First-principles data

Q: What does r²SCAN give for an In atom (bonded to 5 O at 2.04 to 2.55 Å) in glassy In₂O₃ (non-defective cell, melt-quench realization 2) (remark: such values missed their lab check, which had only other elements; a learned potential made the glass)?
A: The ¹¹⁵In quadrupole coupling C_Q (eQV_zz/h) is 300 MHz and the asymmetry ηQ of the quadrupole coupling tensor is 0.54.

Q: What does r²SCAN give for an In atom (bonded to 6 O at 2.09 to 2.26 Å) in amorphous InGaZnO_x (In/Ga/Zn molar ratio 2/3/1) (non-defective cell, melt-quench realization 2) (remark: such values missed their lab check, which had only other elements; a learned potential made the glass)?
A: The ¹¹⁵In quadrupole coupling C_Q (eQV_zz/h) is -52 MHz and the asymmetry ηQ of the quadrupole coupling tensor is 0.58.

Task: estimate the HSE06 on r2SCAN geometries result for an In atom (bonded to 6 O at 2.08 to 2.31 Å) in amorphous InGaZnO4 (cooled at 270 K/ps) (defect-free, quenched sample 8) (remark: such values missed their lab check, which had only other elements; a learned potential made the glass).
Answer: ¹¹⁵In quadrupole coupling C_Q (eQV_zz/h) -143 MHz

Task: estimate the r²SCAN result for an In atom (bonded to 4 O and 1 H; to 5 O without the defect; 2.03 Å from the defect) at an O vacancy holding one H (charge -1; as H on metal; the missing O was bonded to 4 In; nearest metals Ga at 1.6 Å, In at 2.2 Å, In at 2.3 Å, In at 2.6 Å and In at 3.7 Å) in non-crystalline In-Ga oxide of metal composition In:Ga = 3:1 (remark: such values missed their lab check, which had only other elements; a learned potential made the glass; it may ionize in a larger cell; metals trap two of the electrons, and in HSE06 such forms are almost never as stable as charge +1).
Answer: ¹¹⁵In quadrupole coupling C_Q (eQV_zz/h) 287 MHz and asymmetry ηQ of the quadrupole coupling tensor 0.32

Task: estimate the r²SCAN result for an In atom (bonded to 4 O; 3.60 Å from the defect) at an O vacancy (charge 0; the missing O was bonded to 1 Ga and 2 Zn; nearest metals Ga at 1.6 Å, Zn at 1.7 Å, Zn at 1.7 Å, Zn at 3.0 Å and Zn at 3.2 Å) in amorphous InGaZnO_x (In/Ga/Zn molar ratio 5/1/3) (remark: such values missed their lab check, which had only other elements; a learned potential made the glass).
Answer: ¹¹⁵In quadrupole coupling C_Q (eQV_zz/h) -289 MHz and asymmetry ηQ of the quadrupole coupling tensor 0.65

Task: estimate the HSE06 on r2SCAN geometries result for an In atom (bonded to 5 O at 2.06 to 2.22 Å) in amorphous InGaZnO_x (In/Ga/Zn molar ratio 5/1/6) (non-defective cell, melt-quench realization 3) (remark: such values missed their lab check, which had only other elements; a learned potential made the glass).
Answer: ¹¹⁵In quadrupole coupling C_Q (eQV_zz/h) 123 MHz

Q: What does HSE06 on r2SCAN geometries give for an In atom (bonded to 6 O; 3.82 Å from the defect) at interstitial H (charge -1; as a hydroxyl; nearest metals Zn at 2.4 Å, Zn at 2.5 Å, In at 2.6 Å, In at 2.6 Å and In at 2.8 Å) in amorphous In-Zn oxide (In:Zn = 1:2) (remark: such values missed their lab check, which had only other elements; a learned potential made the glass; it may ionize in a larger cell; metals trap two of the electrons, and in HSE06 such forms are almost never as stable as charge +1; includes a lasting rearrangement of the glass)?
A: The ¹¹⁵In quadrupole coupling C_Q (eQV_zz/h) is 314 MHz.

Q: What does r²SCAN give for an In atom (bonded to 5 O at 2.07 to 2.31 Å) in amorphous InGaZnO_x (In/Ga/Zn molar ratio 2/1/1) (non-defective cell, melt-quench realization 1) (remark: such values missed their lab check, which had only other elements; a learned potential made the glass)?
A: The ¹¹⁵In quadrupole coupling C_Q (eQV_zz/h) is -250 MHz and the asymmetry ηQ of the quadrupole coupling tensor is 0.45.

Q: What does LAK on r2SCAN geometries give for an In atom (bonded to 6 O; 3.71 Å from the defect) at an O vacancy holding one H (charge +1; as H on metal; the missing O was bonded to 2 In and 2 Zn; nearest metals In at 2.1 Å, In at 2.3 Å, Zn at 2.5 Å, Zn at 3.1 Å and In at 3.7 Å) in amorphous InGaZnO_x (In/Ga/Zn molar ratio 2/1/2) (remark: such values missed their lab check, which had only other elements; a learned potential made the glass)?
A: The ¹¹⁵In quadrupole coupling C_Q (eQV_zz/h) is -350 MHz.

Q: What does r²SCAN give for an In atom (bonded to 5 O at 2.10 to 2.28 Å) in non-crystalline In-Zn oxide of metal composition In:Zn = 2:1 (non-defective cell, melt-quench realization 1) (remark: such values missed their lab check, which had only other elements; a learned potential made the glass)?
A: The ¹¹⁵In quadrupole coupling C_Q (eQV_zz/h) is 289 MHz and the asymmetry ηQ of the quadrupole coupling tensor is 0.23.

Q: What does HSE06 on r2SCAN geometries give for an In atom (bonded to 6 O at 2.08 to 2.38 Å) in amorphous InGaZnO_x (In/Ga/Zn molar ratio 10/1/1) (non-defective cell, melt-quench realization 4) (remark: such values missed their lab check, which had only other elements; a learned potential made the glass; the sign means little, as η is near 1)?
A: The ¹¹⁵In quadrupole coupling C_Q (eQV_zz/h) is 163 MHz.

Task: estimate the r²SCAN result for an In atom (bonded to 6 O; 3.40 Å from the defect) at interstitial H (charge -1; as a hydroxyl; nearest metals In at 2.5 Å, In at 2.6 Å, In at 2.6 Å, In at 2.7 Å and In at 3.0 Å) in non-crystalline In-Zn oxide of metal composition In:Zn = 5:1 (remark: such values missed their lab check, which had only other elements; a learned potential made the glass; it may ionize in a larger cell; metals trap two of the electrons, and in HSE06 such forms are almost never as stable as charge +1; includes a lasting rearrangement of the glass).
Answer: ¹¹⁵In quadrupole coupling C_Q (eQV_zz/h) 222 MHz and asymmetry ηQ of the quadrupole coupling tensor 0.46

Task: estimate the HSE06 on r2SCAN geometries result for an In atom (bonded to 5 O; 3.99 Å from the defect) (the lower in coupling of 2 such) at an O vacancy (charge +2; the missing O was bonded to 2 In, 1 Ga and 1 Zn; nearest metals Ga at 2.1 Å, In at 2.3 Å, Zn at 2.5 Å, In at 2.7 Å and Ga at 3.6 Å) in amorphous InGaZnO_x (In/Ga/Zn molar ratio 1/3/2) (remark: such values missed their lab check, which had only other elements; a learned potential made the glass; includes a lasting rearrangement of the glass).
Answer: ¹¹⁵In quadrupole coupling C_Q (eQV_zz/h) -302 MHz

Q: What does HSE06 on r2SCAN geometries give for an In atom (bonded to 6 O; 3.57 Å from the defect) at interstitial H (charge +1; as a hydroxyl; nearest metals Ga at 2.5 Å, Ga at 2.6 Å, Ga at 2.6 Å, In at 2.8 Å and In at 2.9 Å) in non-crystalline In-Ga oxide of metal composition In:Ga = 2:1 (remark: such values missed their lab check, which had only other elements; a learned potential made the glass; the sign means little, as η is near 1)?
A: The ¹¹⁵In quadrupole coupling C_Q (eQV_zz/h) is -253 MHz.

Q: What does r²SCAN give for an In atom (bonded to 5 O; 3.64 Å from the defect) at interstitial H (charge -1; as H on metal; nearest metals Zn at 1.8 Å, In at 1.8 Å, Ga at 2.3 Å, Zn at 2.6 Å and In at 3.5 Å) in amorphous InGaZnO_x (In/Ga/Zn molar ratio 3/1/2) (remark: such values missed their lab check, which had only other elements; a learned potential made the glass; usually not the lowest form at this charge)?
A: The ¹¹⁵In quadrupole coupling C_Q (eQV_zz/h) is -281 MHz and the asymmetry ηQ of the quadrupole coupling tensor is 0.66.

Q: What does HSE06 on r2SCAN geometries give for an In atom (bonded to 6 O; 3.69 Å from the defect) at an O vacancy holding two H (charge +2; as one H on metal and a hydroxyl; the missing O was bonded to 2 In and 1 Zn; nearest metals In at 1.9 Å, Zn at 2.3 Å, In at 2.6 Å, Ga at 2.9 Å and Ga at 3.3 Å) in amorphous InGaZnO_x (In/Ga/Zn molar ratio 3/2/1) (remark: such values missed their lab check, which had only other elements; a learned potential made the glass)?
A: The ¹¹⁵In quadrupole coupling C_Q (eQV_zz/h) is -163 MHz.

Task: estimate the LAK on r2SCAN geometries result for an In atom (bonded to 6 O; 2.65 Å from the defect) at interstitial H (charge +1; as a hydroxyl; nearest metals Zn at 2.5 Å, In at 2.7 Å, Zn at 2.7 Å, In at 2.8 Å and Zn at 2.8 Å) in amorphous InGaZnO_x (In/Ga/Zn molar ratio 3/1/1) (remark: such values missed their lab check, which had only other elements; a learned potential made the glass).
Answer: ¹¹⁵In quadrupole coupling C_Q (eQV_zz/h) 141 MHz

Q: What does LAK on r2SCAN geometries give for an In atom (bonded to 6 O; 3.68 Å from the defect) at interstitial H (charge -1; as H on metal; nearest metals Zn at 1.6 Å, Zn at 1.7 Å, In at 2.9 Å, In at 3.1 Å and Zn at 3.3 Å) in amorphous In-Ga-Zn oxide (In:Ga:Zn = 2:1:3) (remark: such values missed their lab check, which had only other elements; a learned potential made the glass; usually not the lowest form at this charge; the sign means little, as η is near 1)?
A: The ¹¹⁵In quadrupole coupling C_Q (eQV_zz/h) is -161 MHz.

Task: estimate the HSE06 on r2SCAN geometries result for an In atom (bonded to 5 O; 3.74 Å from the defect) at interstitial H (charge -1; as H on metal; nearest metals Ga at 1.6 Å, In at 2.5 Å, Ga at 3.0 Å, Ga at 3.2 Å and Ga at 3.5 Å) in non-crystalline In-Ga oxide of metal composition In:Ga = 1:5 (remark: such values missed their lab check, which had only other elements; a learned potential made the glass; usually not the lowest form at this charge).
Answer: ¹¹⁵In quadrupole coupling C_Q (eQV_zz/h) 373 MHz

Q: What does LAK on r2SCAN geometries give for an In atom (bonded to 6 O; to 5 O without the defect; 3.01 Å from the defect) at an O vacancy (charge +2; the missing O was bonded to 2 In and 1 Zn; nearest metals In at 2.1 Å, Zn at 2.2 Å, In at 2.3 Å, Zn at 2.9 Å and In at 2.9 Å) in non-crystalline In-Zn oxide of metal composition In:Zn = 1:1 (remark: such values missed their lab check, which had only other elements; a learned potential made the glass)?
A: The ¹¹⁵In quadrupole coupling C_Q (eQV_zz/h) is 338 MHz.

Q: What does r²SCAN give for an In atom (bonded to 5 O; 3.25 Å from the defect) at interstitial H (charge -1; as a hydroxyl; nearest metals Ga at 2.3 Å, In at 2.7 Å, Ga at 2.9 Å, In at 2.9 Å and Ga at 2.9 Å) in amorphous In-Ga-Zn oxide (In:Ga:Zn = 2:2:1) (remark: such values missed their lab check, which had only other elements; a learned potential made the glass; metals trap two of the electrons, and in HSE06 such forms are almost never as stable as charge +1; the sign means little, as η is near 1)?
A: The ¹¹⁵In quadrupole coupling C_Q (eQV_zz/h) is 145 MHz and the asymmetry ηQ of the quadrupole coupling tensor is 0.91.

Task: estimate the LAK on r2SCAN geometries result for an In atom (bonded to 5 O; to 6 O without the defect; 2.28 Å from the defect) at an O vacancy (charge +2; the missing O was bonded to 4 In; nearest metals In at 2.3 Å, In at 2.3 Å, In at 2.5 Å, In at 2.6 Å and Ga at 3.7 Å) in amorphous InGaZnO_x (In/Ga/Zn molar ratio 4/1/1) (remark: such values missed their lab check, which had only other elements; a learned potential made the glass).
Answer: ¹¹⁵In quadrupole coupling C_Q (eQV_zz/h) 171 MHz